First-principles data

## amorphous MoO3 with 4.1 OH per nm² (a model of molybdenum's native oxide), bis(ethylcyclopentadienyl)ruthenium adsorbed on a full inhibitor layer of butanethiol (bound by BuSH + OH* → C4H9S* + H2O; 4.1 per nm²), less one molecule per cell,, 1.46 nm² cell
transition-state theory on optB88-vdW//r²SCAN+rVV10 results
remark: not checked against measurements; one patch of a glass that a learned potential made; with estimated vibrations
Arrhenius activation energy E_a,des for desorption of the intact molecule, T = 250 °C: 1.26 eV
log10(k_des/s⁻¹) for molecular desorption at 150 °C: 3.2
log10(k_des/s⁻¹) for molecular desorption at 250 °C: 6.1
log10(k_des/s⁻¹) for molecular desorption at 350 °C: 8.0